| Formula | Space group | Case | Method | Remark | Result |
|---|---|---|---|---|---|
| C14H18Br2At2N2 | P-1 | at 4.5 GPa | DFT (PBEsol) | doubtful | hole effective mass mh* harmonically averaged over directions 1.187 m_e |
| BaSr3SeTe3 | Amm2 | +2% equibiaxial strain in (010), other strain components zero | DFT (PBEsol) | - | hole effective mass mh* harmonically averaged over directions 0.379 m_e; energy difference ΔE with respect to the unstrained lattice 8.135 meV/atom; average in-plane normal stress (+ tensile, − compressive) 1.732 GPa |
| orthorhombic barium indate | - | +1% axial strain in the [010] direction | DFT (PBEsol) | doubtful | hole effective mass mh* harmonically averaged over directions 0.734 m_e |
| C10H4N2S2 | P-1 | -1% biaxial strain in the (010) plane | r2SCAN+D3(BJ) | doubtful | hole effective mass mh* harmonically averaged over directions 1.796 m_e |
| Al2SnTe | I-42d | on the lattice of Al2SnSe | TM | - | hole effective mass mh* harmonically averaged over directions 0.328 m_e |
| Ca4N2HCl | R-3m | - | r2SCAN meta-GGA | doubtful | hole effective mass mh* harmonically averaged over directions 2.937 m_e |
| Sc4S4TeSe | C2/m | - | rev-vdW-DF2 | - | hole effective mass mh* harmonically averaged over directions 0.324 m_e |
| SnCdO2 | P21/m | - | DFT (PBEsol) | - | hole effective mass mh* harmonically averaged over directions 0.851 m_e |
| C2H12B2N2 | P2_1/c | - | r2SCAN+rVV10 | - | hole effective mass mh* harmonically averaged over directions 1.921 m_e |
| NaPbRhH6 | F-43m | - | WC | - | hole effective mass mh* harmonically averaged over directions 0.955 m_e; arithmetic mean of the Voigt and Reuss shear moduli 17.61 GPa; VRH Young's modulus 46.38 GPa; elastic tensor component C11 70.04 GPa; elastic tensor component C12 28.37 GPa |
| Cs3TcO4 | I-42m | - | r2SCAN meta-GGA | doubtful | hole effective mass mh* harmonically averaged over directions 4.329 m_e |
| RuAsS | P21 | - | TM | - | hole effective mass mh* harmonically averaged over directions 1.036 m_e |
| Mg2Sc2S3Te2 | P-3m1 | - | rev-vdW-DF2 | doubtful | hole effective mass mh* harmonically averaged over directions 1.128 m_e |
| LaOH | F-43m | - | PBEsol+D3(BJ) | - | hole effective mass mh* harmonically averaged over directions 1.363 m_e |
| C5H4N2O3S2 | P-1 | - | rVV10 | doubtful | hole effective mass mh* harmonically averaged over directions 1.863 m_e |
| KIn3I4 | Cmmm | - | r2SCAN meta-GGA | doubtful | hole effective mass mh* harmonically averaged over directions 0.269 m_e |
| MgCu2TiTe4 | I-42m | - | r2SCAN meta-GGA | doubtful | hole effective mass mh* harmonically averaged over directions 2.332 m_e |
| LiBaTeF | P4/nmm | - | LMBJ | - | hole effective mass mh* harmonically averaged over directions 0.890 m_e |
| Pb4Cd2O4BrCl3 | P1 | biaxially strained by +0.75% in the (010) plane | r2SCAN+rVV10+SOC | - | hole effective mass mh* harmonically averaged over directions 1.329 m_e |
| carbon dioxide | P4_2/mnm | at 6 GPa | DFT-LDA | doubtful | hole effective mass mh* harmonically averaged over directions 1.780 m_e |
| Na6AsPS8 | Pm | +2% axial strain along [001] at fixed cross-section | r2SCAN meta-GGA | doubtful | hole effective mass mh* harmonically averaged over directions 4.912 m_e |
| PbTiSe3 | Amm2 | - | TASK | - | hole effective mass mh* harmonically averaged over directions 0.721 m_e |
| Pb2CdHgSe4 | P3m1 | - | DFT (PBEsol) | - | hole effective mass mh* harmonically averaged over directions 0.612 m_e |
| Ba2NCl | R-3m | - | GLLB-SC | - | hole effective mass mh* harmonically averaged over directions 1.909 m_e |
| Mg4Sn3GeSb8 | P1 | - | r2SCAN meta-GGA | - | hole effective mass mh* harmonically averaged over directions 0.176 m_e |
| C10H8BrN3O2 | P2_1/m | biaxially strained by +2% in the (001) plane | r2SCAN meta-GGA | doubtful: the k-points may have missed a band edge, or a crossing of bands | hole effective mass mh* harmonically averaged over directions 5.239 m_e |
| CaNa2I4 | C2/m | - | WC | doubtful | hole effective mass mh* harmonically averaged over directions 0.952 m_e |
| anorpiment (arsenic trisulfide) | - | at 2 GPa | r2SCAN meta-GGA | - | hole effective mass mh* harmonically averaged over directions 1.154 m_e; 50th-percentile optical transition energy 5.163 eV |
| Rb3NbSe3Te | Cmc21 | Cm order with 40% unlike pairs | MGGAC | - | hole effective mass mh* harmonically averaged over directions 1.459 m_e |
| Pb3Ge5Se2Te6 | Cm | - | DFT (PBEsol) | doubtful: the gap is so narrow that the bands may be inverted | hole effective mass mh* harmonically averaged over directions 0.112 m_e |
| monoclinic zirconia | - | -4.5% axial strain in the [001] direction | DFT (PBEsol) | doubtful | hole effective mass mh* harmonically averaged over directions 1.617 m_e |
| AuAgCl6 | P312 | - | r2SCAN meta-GGA | doubtful: the gap is so narrow that the bands may be inverted | hole effective mass mh* harmonically averaged over directions 0.865 m_e |